Calculated properties

formula & symmetry & case & theory & remark & result \\
\hline
Zr3NiO & Cmcm & r2SCAN structure, axes a < c < b & DFT-HSE06 & - & ballistic-limit conductance per cross-sectional area, current crossing the (001) plane 0.375 ×10¹⁵ S/m²; ballistic-limit conductance per cross-sectional area, current crossing the (100) plane 0.463 ×10¹⁵ S/m²; ballistic-limit conductance per cross-sectional area, current crossing the (010) plane 0.328 ×10¹⁵ S/m²; ballistic-limit conductance per cross-sectional area, current crossing the (110) plane 0.450 ×10¹⁵ S/m²; ballistic-limit conductance per cross-sectional area, current crossing the (101) plane 0.477 ×10¹⁵ S/m²; ballistic-limit conductance per cross-sectional area, current crossing the (011) plane 0.393 ×10¹⁵ S/m² \\
step in which adsorbed CH2C and adsorbed O react to give adsorbed CHC and adsorbed OH on W(110) & - & - & harmonic transition-state theory on RPBE//rev-vdW-DF2 & a lower path, on which other bonds change too, may exist & log10 of the forward rate constant in site⁻¹ s⁻¹ at 200 °C and unit coverages -2.5; log10 of the forward rate constant in site⁻¹ s⁻¹ at 300 °C and unit coverages 0.2; log10 of the forward rate constant in site⁻¹ s⁻¹ at 400 °C and unit coverages 2.1; log10 kb (s⁻¹ per site, unit coverages) at 300 °C 2.2 \\
0.5 ML O(3-fold hollow)/Mo(110)-(2×1) & - & F atom (in C5HF6O2; bonded to C; one of 6 alike) of reacted hexafluoroacetylacetone (enol) (split into C5HF6O2 (on Mo) and H (on O)), coverage 0.89 per nm² & r2SCAN ΔSCF on r2SCAN+rVV10 geometries & its lab check passed, but had no case like this; other products may be lower & F 1s core-level binding energy relative to EF (calibrated against one experimental peak) 686.95 eV \\
gaseous TaF⁺ & - & quartet, cation of: tantalum monofluoride & ωB97X-D3(BJ) & - & net Hirshfeld charge on the Ta atom 1.09 e; net Hirshfeld charge on the F atom -0.09 e; Hirshfeld spin on Ta 3.00; Hirshfeld spin on F 0.00 \\
amorphous MoO3 with 4.1 OH per nm² (a model of molybdenum's native oxide) & - & reaction O-H* + MoO2Cl2 → O-MoO2Cl* + HCl at a full inhibitor layer of aniline (bound by aniline + OH* → C6H6N* + H2O; 2.7 per nm²), less one molecule per cell,, 1.46 nm² cell, gas at 10 Pa & transition-state theory on HSE06-D3(BJ)//r2SCAN+rVV10 & not checked against measurements; a structure isn't fully relaxed; from a constrained structure, not a true saddle; one patch of a glass that a learned potential made; with estimated vibrations & Arrhenius parameter Ea for the rate constant from the adsorbed state at 400 °C 1.13 eV; log10(k/s⁻¹) from the adsorbed state at 400 °C 4.8; log10 of the rate constant of the reverse reaction in s⁻¹ at 400 °C 8.5 \\
InAs (F-43m) with Si on 6.25% of the In sites (1.1×10²¹ cm⁻³) & - & periodic array of neutral dopants, at the undoped r2SCAN+rVV10 lattice, no spin-orbit coupling & DFT-r2SCAN & not checked against measurements & rigid-band Fermi level above the CBM of the pristine host at the same electron density 1.450 eV; DOS at the Fermi level in the rigid-band approximation (undoped host, same electron density) 5.3e+21 per eV per cm³ \\
Si & - & interstitial hydrogen atom (H_i), charge 0, spin 1/2, about D3d symmetry, nucleus: Si with 1 H at 1.62 Å and 3 Si at 2.32 Å, with the most spin, mean of 2 alike & DD-PBE0 on HSE06 geometries & this charge is never the stable one; probably depends on the cell's size; the isotropic part lacks core polarization & isotropic part of the ²⁹Si hyperfine tensor -78.6 MHz; b(²⁹Si) (A∥ = a + 2b) -20.2 MHz \\
an isolated pair of neutral C and Ar atoms & - & lowest electronic state found, classical scattering by the repulsive part of the potential, by centre-of-mass energy & scalar-relativistic CCSD(T) & not checked against measurements & momentum-transfer cross section at 100 eV 2.07 Å²; momentum-transfer cross section at 300 eV 1.11 Å²; momentum-transfer cross section at 1000 eV 0.440 Å²; momentum-transfer cross section at 3000 eV 0.168 Å² \\
Si-terminated CaF2-type NiSi2(111) with a single O atom adsorbed per surface supercell & - & cut with its top layer 0.78 Å above the next (Ni) layer, 151 Å² surface cell & LAK + Boltzmann transport & the same calculation in r2SCAN missed its lab check on pure metals & non-specularity 1 − p of electron scattering (0 if specular) 0.532; dρ/d(1/t) per surface in the thick-film limit 16.66 μΩ cm nm; per-defect diffuse scattering cross section 3.2 Å²; surface-defect resistivity increase times thickness, referred to the clean surface, per 1 nm⁻² of defects 1.02 μΩ cm nm \\
V_O in a-In-Ga-O (In:Ga = 1:5) & - & mean over samples & HISS & a learned potential made the glass; not checked against measurements & EC − ε(+2/0) with each charge state at its lowest-energy site 0.34 eV \\
polar orthorhombic (Pca21) ZrO2 with Y on 12.5% of the cation sites and compensating vacancies on 3.12% of the O sites & - & (111) film at 0% biaxial strain, one quasi-random Zr28Y4O62 cell & r2SCAN+rVV10 & a more distorted form of the stress-free polar phase is lower & mean Born effective charge on Y atoms 3.99 e; mean Born effective charge on Zr atoms 5.29 e; mean Born effective charge on O atoms -2.65 e \\
free-standing (100) slab of antipolar orthorhombic (Pbca) Hf0.5Zr0.5O2 with 6 cation layers & - & indexed on a 10.0 × 5.2 × 5.1 Å cell, Hf and Zr in alternate planes, bare & r2SCAN+rVV10 & not checked against measurements & surface formation energy (mean of both faces) 2.2 J/m^2; E_rel (reference: bulk monoclinic P21/c) 638.0 meV per cation; relative energy of the parent bulk polymorph, referenced to bulk monoclinic P21/c 21.6 meV per cation; absolute value of the vacuum-level discontinuity across the film 0.00 eV \\
bare NiAl(110) versus amorphous SiO2 with 4.1 OH per nm² & - & initial uptake of MoCl5 after the inhibitor aniline (100 Pa; a full layer wherever it stays), precursor at 10 Pa & transition-state theory on r2SCAN+rVV10 (no better than guessing on published processes) & this method missed its lab check on sticking probabilities; first steps on ideal surfaces, not a film's selectivity; one patch of a glass that a learned potential made; the limits are for a further step that takes 1 s or no time; the slab has a lower form; this approach missed its lab check on selectivity & lower limit of log10(uptake rate on NiAl(110) / uptake rate on SiO2) at 250 °C -15.2; upper bound on log10(r_NiAl(110)/r_SiO2) at 250 °C -13.6 \\
reaction Cu(hfac)(cod)* → Cu(CF3C(O)CC(CF3)O)(cod)* + H* on Cu(111) & - & cod: 1,5-cyclooctadiene, hfac: hexafluoroacetylacetonate & rev-vdW-DF2 & this method missed its lab check; only an estimate, as no saddle converged & energy barrier for the surface reaction from the adsorbed initial state 1.16 eV; apparent activation barrier, referenced to the gas-phase reactant 0.14 eV \\
clean (010)-oriented NiSi surface (Pnma convention, b shorter than a and c) & - & surface Si atom (bonded to 4 Ni and Si, and to O of the adsorbate; 0.1 Å above the adsorbate-free surface's top heavy atom; one of 2 alike) beside reacted O2 (split into 2 × O (on Si)), coverage 0.89 per nm² & RPBE ΔSCF on r2SCAN+rVV10 geometries & its lab check passed, but had no case like this; the thin slab distorts; the surface is metastable, as it has a lower form; other products may be lower & Si 2p3/2 core-level binding energy relative to EF (calibrated against one experimental peak) 99.89 eV; XPS chemical shift of Si 2p3/2 from the substrate component 0.21 eV \\
amorphous InGaZnO_x (In/Ga/Zn molar ratio 2/3/1) & - & O atom (bonded to 2 In and 1 Ga at 1.85 to 2.10 Å), defect-free, quenched sample 1 & LAK on r2SCAN geometries & such values missed their lab check; a learned potential made the glass & ¹⁷O quadrupolar coupling constant C_Q 5.62 MHz \\
ML BN/ML Ga2Se3 vdW heterostructure (Ga2Se3 in the polar α-In2Se3 phase) & - & √7×√7 on √3×√3 cells, rotated by 11°, the polar layer strained to fit, the polar layer's dipole away from BN, which lies on its sixfold side & HSE06 on r2SCAN+rVV10 geometries & not checked against measurements & ΔEv (BN edge minus polar-layer edge) -0.027 eV; BN VBM with respect to the vacuum level below the polar layer -5.443 eV \\
tetragonal BaTiO3 & - & antimony on the titanium site (Sb_Ti), with the pure elements as reservoirs & DFT-HSE06 & the perfect host is probably unstable at 0 K; a hybrid suits this metal reservoir poorly; not checked against measurements & ΔHf (EF = E_VBM + Eg/2) 5.02 eV; defect charge state q (EF at midgap) 1 e; defect formation energy at the valence band maximum (q = +1) 3.34 eV; defect formation energy at the valence band maximum (q = 0) 6.48 eV; defect formation energy at the valence band maximum (q = -1) 9.76 eV \\
α-cristobalite SiO2(101) with 4.9 single silanols per nm² & - & N atom (in C16H41HfN4; bonded to H, 2 C and Hf; donating an H bond to O) of reacted Hf(NEt2)4 (turned into C16H41HfN4 (with H from the slab, on O)), coverage 0.61 per nm² & r2SCAN+rVV10 & other products may be lower & bond length d(N-H) 1.02 Å; shortest N–C bond length 1.48 Å; longest N–C bond length 1.49 Å; bond length d(N-Hf) 2.45 Å; H···A contact length of the donated hydrogen bond (A = O) 2.18 Å; Δz above the uppermost heavy atom of the adsorbate-free surface 2.0 Å \\
cubic BAs & F-43m & interstitial C, charge +1, 1 unpaired electron, no free-carrier scattering & HSE06 (partly with r2SCAN force constants) + T-matrix and Boltzmann transport & the same calculation in r2SCAN missed its lab check on dopants that give free carriers; leaves out scattering by the defect's spin or reorientation; from a small supercell, whose images affect the defect strongly & phonon thermal conductivity at 300 K and a defect density of 1 × 10¹⁷ cm⁻³ 1590 W/m·K; lattice thermal conductivity at 300 K for a defect concentration of 1 × 10¹⁸ cm⁻³ 1360 W/m·K; κL at 300 K with 1 × 10¹⁹ defects/cm³ 626 W/m·K; lattice thermal conductivity at 300 K for a defect concentration of 1 × 10²⁰ cm⁻³ 164 W/m·K; lattice thermal conductivity at 300 K for a defect concentration of 1 × 10²¹ cm⁻³ 52.1 W/m·K \\
Al7BN8 & Cm & Zn on B's site, an ordered alloy & DD-RSH-CAM & - & closest zinc–nitrogen distance, charge state +1 1.95 Å; off-center distance of the Zn dopant, charge state +1 0.29 Å; closest zinc–nitrogen distance, charge state 0 2.00 Å; off-center distance of the Zn dopant, charge state 0 0.26 Å; closest zinc–nitrogen distance, charge state -1 2.05 Å; off-center distance of the Zn dopant, charge state -1 0.06 Å \\
glassy Ga2O3 & - & O atom (neighbours Ga at 1.88 Å (which has 5 O), Ga at 1.91 Å (6 O), Ga at 1.94 Å (4 O); 2.69 Å from the defect) at an O vacancy (charge +1; the missing O was bonded to 3 Ga; nearest metals Ga at 1.7 Å, Ga at 1.7 Å, Ga at 2.5 Å, Ga at 3.1 Å and Ga at 3.1 Å) & HSE06 on r2SCAN geometries & not checked against measurements; a learned potential made the glass; this form is never the stable one in HSE06 & ¹⁷O Fermi contact term -110 MHz; ¹⁷O hyperfine tensor eigenvalue closest to zero -91.0 MHz; principal ¹⁷O hyperfine coupling constant of intermediate magnitude -92.0 MHz; largest-magnitude ¹⁷O A-tensor principal component -148 MHz \\
gaseous Ir(NH2) & - & name: amidoiridium & CCSD(T)//ωB97X-D3(BJ) & not checked against measurements; spin-contaminated & vertical electron affinity (VEA) 0.95 eV \\
Cu_3 on unpassivated Ge(100) p(2×2) (buckled-dimer reconstruction) & - & lowest form found, unreacted with the surface & DFT-PBEsol & the same calculation in r2SCAN+rVV10 missed its lab check; may include a change of the surface itself; an atom lies within the surface & E_f/atom, referenced to the bulk metal 0.66 eV; average binding energy per atom of the supported cluster, free-atom reference (positive = bound) 3.42 eV \\